ilmenite MgSnO3, O-site vacancy by r2SCAN with HSE06 band edges (remark: further charges may be stable) => zero phonon line (hole capture at charge +1) 2.44 eV, relaxation energy (hole capture at charge +1) 1.12 eV, mean phonon energy (hole capture at charge +1) 45 meV, lower bound on the Huang Rhys factor (hole capture at charge +1) 24.7, classical barrier to nonradiative capture (hole capture at charge +1) 0.39 eV, emission peak if radiative (hole capture at charge +1) 1.32 eV
BiMgVO5 (P2_1/c, monoclinic), N-on-O substitution, Wyckoff 4e, x = 0.3, y = 0.57, z = 0.83 by r2SCAN with HSE06 band edges => zero phonon line (electron capture at charge 0) 2.68 eV, relaxation energy (electron capture at charge 0) 1.00 eV, mean phonon energy (electron capture at charge 0) 70 meV, lower bound on the Huang Rhys factor (electron capture at charge 0) 14.2, classical barrier to nonradiative capture (electron capture at charge 0) 0.71 eV, emission peak if radiative (electron capture at charge 0) 1.68 eV
Ag2InAlTe4 (I-4), Ag on In's site by r2SCAN+rVV10 with HSE06 band edges (remark: further charges may be stable) => zero phonon line (hole capture at charge -2) 0.89 eV, relaxation energy (hole capture at charge -2) 0.06 eV, emission peak if radiative (hole capture at charge -2) 0.82 eV, emission width at 300 K (hole capture at charge -2) 0.13 eV
β-Al2TiO5 (Cmcm), Mg on Al's site by r2SCAN with HSE06 band edges => zero phonon line (electron capture at charge 0) 3.57 eV, relaxation energy (electron capture at charge 0) 1.51 eV, mean phonon energy (electron capture at charge 0) 71 meV, lower bound on the Huang Rhys factor (electron capture at charge 0) 21.4, classical barrier to nonradiative capture (electron capture at charge 0) 0.70 eV, emission peak if radiative (electron capture at charge 0) 2.06 eV
CsPrS2 (R-3m, rhombohedral), Pr on the Cs site by r2SCAN+rVV10 with HSE06 band edges (remark: further charges may be stable) => zero phonon line (hole capture at charge +1) 2.51 eV, relaxation energy (hole capture at charge +1) 0.53 eV, mean phonon energy (hole capture at charge +1) 24 meV, lower bound on the Huang Rhys factor (hole capture at charge +1) 22.3, classical barrier to nonradiative capture (hole capture at charge +1) 1.86 eV, emission peak if radiative (hole capture at charge +1) 1.98 eV
MgTa2O6 (Pbcn, orthorhombic), Cl-on-O substitution, 8d: 0.08, 0.12, 0.59 by r2SCAN with HSE06 band edges (remark: further charges may be stable) => zero phonon line (hole capture at charge 0) 4.23 eV, relaxation energy (hole capture at charge 0) 1.14 eV, mean phonon energy (hole capture at charge 0) 70 meV, lower bound on the Huang Rhys factor (hole capture at charge 0) 16.3, classical barrier to nonradiative capture (hole capture at charge 0) 2.10 eV, emission peak if radiative (hole capture at charge 0) 3.09 eV
Li4GeO4 (Cmcm, orthorhombic), Eu-on-Li substitution, 8g site at (0.15, 0.27, 0.25) by r2SCAN with HSE06 band edges => zero phonon line (electron capture at charge +2) 3.85 eV, relaxation energy (electron capture at charge +2) 0.95 eV, mean phonon energy (electron capture at charge +2) 72 meV, lower bound on the Huang Rhys factor (electron capture at charge +2) 13.1, classical barrier to nonradiative capture (electron capture at charge +2) 2.21 eV, emission peak if radiative (electron capture at charge +2) 2.90 eV
AuAlTe2 (Ibam), interstitial H by r2SCAN+rVV10 with HSE06 band edges => zero phonon line (hole capture at charge 0) 1.01 eV, relaxation energy (hole capture at charge 0) 0.10 eV, emission peak if radiative (hole capture at charge 0) 0.91 eV, emission width at 300 K (hole capture at charge 0) 0.18 eV